an extra Fe atom in organosilicate glass (SiCOH) with one methyl group to each Si (charge +1, Fermi level at mid-gap, mean over cells' lowest sites) was studied in PBEsol on r2SCAN geometries (remark: not checked against measurements; the glass is a bond-switching model), where its solution energy (against bulk Fe) equals 3.86 eV and its solution energy (against a free Fe atom) equals -1.80 eV.
O at a vacancy trap on the Si sublattice of MoSi$_2$ (I4/mmm, No. 139) (O next to 2 Si and 1 Mo, including the vacancy's formation, O taken from O2 gas, removed Si referred to the pure element) was studied in r2SCAN+rVV10 on rescaled r2SCAN geometries (remark: not checked against measurements; vacancy energies converge slowly with the cell's size in this crystal), where its solution energy (without zero-point energy) equals 1.46 eV and its solution energy (with zero-point energy from r2SCAN) equals 1.48 eV.
an excess Ir atom in non-crystalline Y$_2$Si$_2$O$_7$ (charge +3, Fermi level at mid-gap, mean over cells' lowest sites) was studied in DD-PBE0 on r2SCAN geometries (remark: not checked against measurements; a learned potential made the glass; the glass settled further in some cells), where its solution energy (against a free Ir atom) equals -2.78 eV.
Within optB86b-vdW on r2SCAN geometries, the Y$_{Zr}$ defect in ZrC (Fm$\bar{3}$m, No. 225) (rich limits set by the pure elements or spontaneous vacancies, ignoring other compounds) (remark: not checked against measurements) is found to have a solution energy (Zr-rich, Y from bulk Y) of 0.93 eV and a solution energy (C-rich, Y from bulk Y) of -0.26 eV.
Within r2SCAN+rVV10, one CO molecule in GeS$_2$ with an amorphous structure (at one cell's lowest site, centred 3.59 Å from the nearest atom of the undisturbed glass, closest contact O to S 3.32 Å) (remark: not checked against measurements; a learned potential made the glass) is found to have a solution energy (from the free gas, negative if bound) of -0.28 eV and a zero-point correction to the solution energy of 0.02 eV.
Sn on Ni's site in Ni2Al3 (P-3m1) was studied in DFT-r2SCAN (remark: not checked against measurements), where its solution energy (against bulk Sn and bulk Ni) equals 3.05 eV.
Within r2SCAN+rVV10 on rescaled r2SCAN geometries, S at a vacancy trap on the Al sublattice of ScAl (Pm$\bar{3}$m, No. 221) (S next to 1 Al and 4 Sc, including the vacancy's formation, S taken from S2 gas, removed Al referred to the pure element) (remark: not checked against measurements) is found to have a solution energy (without zero-point energy) of -1.22 eV and a solution energy (with zero-point energy from r2SCAN) of -1.18 eV.
an excess Sn atom in non-crystalline Ni$_{55}$W$_{45}$ (relaxed from the largest voids, mean over sites) was studied in RPBE on r2SCAN geometries (remark: not checked against measurements; a learned potential made the glass), where its solution energy (against bulk Sn) equals 0.58 eV.
The P$_{i}$ defect in Mo$_3$Si (Pm$\bar{3}$n, No. 223) (most stable site, P taken from PH3 with release of H2) was studied in PBEsol on rescaled r2SCAN geometries (remark: not checked against measurements), where its solution energy (without zero-point energy) equals 5.15 eV and its solution energy (with zero-point energy from r2SCAN) equals 4.99 eV.
Within optB86b-vdW on r2SCAN geometries, Zn substituting for B in hafnium boride (HfB2) (P6/mmm, #191) (rich limits set by the pure elements or spontaneous vacancies, ignoring other compounds) (remark: not checked against measurements; may not be converged with the cell's size) is found to have a solution energy (Hf-rich, Zn from bulk Zn) of 1.57 eV and a solution energy (B-rich, Zn from bulk Zn) of 3.13 eV.
The Re$_{Si}$ defect in TaSi$_2$ (P6$_2$22, No. 180) was studied in DFT-r2SCAN (remark: not checked against measurements), where its solution energy (against bulk Re and bulk Si) equals 2.35 eV.
One H2O molecule in In$_2$O$_3$ with an amorphous structure (at one cell's lowest site, centred 2.03 Å from the nearest atom of the undisturbed glass, closest contact H to O 1.31 Å) was studied in r2SCAN+rVV10 (remark: not checked against measurements; a learned potential made the glass; bonds of the glass change; for the intact gas, which may also react with the glass; the energy may include a settling of the glass), where its solution energy (from the free gas, negative if bound) equals -0.16 eV and its zero-point correction to the solution energy equals 0.07 eV.
Within DFT-r2SCAN, an excess In atom in non-crystalline W$_4$N (relaxed from the largest voids, mean over sites) (remark: not checked against measurements; a learned potential made the glass; an estimate, as the glass settled further at some sites) is found to have a solution energy (against bulk In) of 1.71 eV.
The Ag$_{Al}$ defect in NbAl$_3$ (I4/mmm, No. 139) (the lowest of the inequivalent sites) was studied in RPBE on r2SCAN geometries (remark: not checked against measurements), where its solution energy (against bulk Ag and bulk Al) equals 0.99 eV.
Within PBEsol on r2SCAN geometries, the Os$_{Ir}$ defect in Ir (Fm$\bar{3}$m, No. 225) (remark: not checked against measurements) is found to have a solution energy (against bulk Os) of -0.03 eV.
Within RPBE on r2SCAN geometries, the Pd$_{i}$ defect in RhSi (Pnma, No. 62) (remark: not checked against measurements; it pushes an atom of Rh off its site) is found to have a solution energy (against bulk Pd) of 2.61 eV.